Calculated properties

[r2SCAN+rVV10] clean GaN(000-1)-2×2 with Ga adatoms, reaction C3H8(g) → CH(CH3)2* + H* (dissociative adsorption; CH(CH3)2 goes to the Ga adatom and H to the N rest atom) at an adatom and the nearest rest atom (bare Ga and bare N), 1.05 nm² cell: C-Ga bond length of the newly formed bond in the product = 1.97 Å, H-N bond length of the newly formed bond in the product = 1.02 Å